Simulation summary

Within r2SCAN, WZnN2 (P63/mmc, No. 194) (calculated at 300 K) is found to have an intragrain lattice thermal conductivity along a for a grain size of 100 nm of 18 W m-1 K-1, a b-axis κ_ph within one 100 nm crystallite of 18 W m-1 K-1 and a lattice thermal conductivity κ_L of an individual 100 nm crystallite along the c axis of 5.1 W m-1 K-1.
monazite-type lead selenate (calculated at 300 K) was studied in r2SCAN, where its intragrain lattice thermal conductivity along a for a grain size of 100 nm equals 0.96 W m-1 K-1, its b-axis κ_ph within one 100 nm crystallite equals 0.71 W m-1 K-1 and its lattice thermal conductivity κ_L of an individual 100 nm crystallite along the c axis equals 0.80 W m-1 K-1.
Within r2SCAN, LiNaS (P4/nmm, No. 129) (calculated at 300 K) is found to have an intragrain lattice thermal conductivity along a for a grain size of 100 nm of 3.8 W m-1 K-1, a b-axis κ_ph within one 100 nm crystallite of 3.8 W m-1 K-1 and a lattice thermal conductivity κ_L of an individual 100 nm crystallite along the c axis of 3.0 W m-1 K-1.
monoclinic zinc diarsenide (calculated at 600 K) was studied in r2SCAN, where its intragrain lattice thermal conductivity along a for a grain size of 100 nm equals 2.3 W m-1 K-1, its b-axis κ_ph within one 100 nm crystallite equals 2.3 W m-1 K-1 and its lattice thermal conductivity κ_L of an individual 100 nm crystallite along the c axis equals 3.3 W m-1 K-1.
Zn2LaPN4 (I-42m, No. 121) (calculated at 600 K) was studied in r2SCAN, where its intragrain lattice thermal conductivity along a for a grain size of 100 nm equals 3.3 W m-1 K-1, its b-axis κ_ph within one 100 nm crystallite equals 3.3 W m-1 K-1 and its lattice thermal conductivity κ_L of an individual 100 nm crystallite along the c axis equals 2.3 W m-1 K-1.
Within r2SCAN, PdNd2BaO5 (P4/mbm, No. 127) (calculated at 300 K) is found to have an intragrain lattice thermal conductivity along a for a grain size of 100 nm of 2.4 W m-1 K-1, a b-axis κ_ph within one 100 nm crystallite of 2.4 W m-1 K-1 and a lattice thermal conductivity κ_L of an individual 100 nm crystallite along the c axis of 2.5 W m-1 K-1.
Ho2S3 (holmium(III) sulfide) (Pnma, No. 62) (calculated at 300 K) was studied in r2SCAN, where its intragrain lattice thermal conductivity along a for a grain size of 100 nm equals 2.1 W m-1 K-1, its b-axis κ_ph within one 100 nm crystallite equals 3.3 W m-1 K-1 and its lattice thermal conductivity κ_L of an individual 100 nm crystallite along the c axis equals 2.0 W m-1 K-1.
Within r2SCAN, BaGeAs2O8 (C2/m, No. 12) (calculated at 300 K) is found to have an intragrain lattice thermal conductivity along a for a grain size of 100 nm of 1.7 W m-1 K-1, a b-axis κ_ph within one 100 nm crystallite of 3.1 W m-1 K-1 and a lattice thermal conductivity κ_L of an individual 100 nm crystallite along the c axis of 1.4 W m-1 K-1.
RuLaSr2O6 (P21/c, No. 14) (calculated at 300 K) was studied in r2SCAN, where its intragrain lattice thermal conductivity along a for a grain size of 100 nm equals 1.7 W m-1 K-1, its b-axis κ_ph within one 100 nm crystallite equals 1.6 W m-1 K-1 and its lattice thermal conductivity κ_L of an individual 100 nm crystallite along the c axis equals 1.6 W m-1 K-1.
Sr2SiO4 (strontium orthosilicate) (Fddd, No. 70) (calculated at 300 K) was studied in r2SCAN, where its intragrain lattice thermal conductivity along a for a grain size of 100 nm equals 3.2 W m-1 K-1, its b-axis κ_ph within one 100 nm crystallite equals 3.7 W m-1 K-1 and its lattice thermal conductivity κ_L of an individual 100 nm crystallite along the c axis equals 3.2 W m-1 K-1.
Cu2AgSbS4 (I-42m, No. 121) (calculated at 300 K) was studied in r2SCAN, where its intragrain lattice thermal conductivity along a for a grain size of 100 nm equals 1.2 W m-1 K-1, its b-axis κ_ph within one 100 nm crystallite equals 1.2 W m-1 K-1 and its lattice thermal conductivity κ_L of an individual 100 nm crystallite along the c axis equals 0.87 W m-1 K-1.
Within r²SCAN+rVV10, ZnSr2As2 (Cmc21, No. 36) (calculated at 600 K) is found to have an intragrain lattice thermal conductivity along a for a grain size of 100 nm of 1.0 W m-1 K-1, a b-axis κ_ph within one 100 nm crystallite of 0.51 W m-1 K-1 and a lattice thermal conductivity κ_L of an individual 100 nm crystallite along the c axis of 0.74 W m-1 K-1.